First-principles data

Ti6NO [R-3], F substituting for O, 1 in 4 by r²SCAN → density of states within about 0.4 eV of the Fermi level 0.643 states/eV per atom